Calculated properties

Compound; Space group; Functional; Result; experiment
Li6SrRh2; P6/mmm, No. 191; r²SCAN; "crystal density 3.51 g/cm³; atomisation energy per atom 2.50 eV atom⁻¹; electronic DOS g(EF) 0.273 per eV per atom"; -
PbO; P4/nmm; a calculation of effective masses (r²SCAN on HSE06's structure, without spin-orbit coupling); "smallest principal effective mass of holes 0.65 m_e; mh* along the heaviest direction 3.60 m_e; separation ΔE between the top valence band and the next lower band at the hole band edge 1.76 eV; minimum energy separation to the next conduction band for states near the CBM 0.00 eV; smallest energy separation to the next band among states near the valence band maximum 1.42 eV"; -
Sr2PdAg3; Cm, No. 8; PBEsol; electrical resistivity at 300 K 11.9 μΩ cm; -
Li4PtAg; P-3m1, No. 164; r²SCAN; electrical resistivity at 300 K 10.9 μΩ cm; -
RhAsSe; P213, No. 198; r²SCAN+rVV10; formation enthalpy -0.68 eV atom⁻¹; -
KBiTi2O6; Pmc21, No. 26; PBEsol; calculated Eg 2.53 eV; K0.5Bi0.5TiO3 (alloy, P4mm): optical gap = 3.01 eV (ceramic, direct, (αhν)^2 plot, UV-visible Tauc plot)
beryllium carbonate; P21, No. 4; r²SCAN+rVV10; total magnetic moment per atom 0.00 Bohr magnetons per atom; -
LiWO3; Pm-3m; r²SCAN; calculated Eg 0.00 eV; -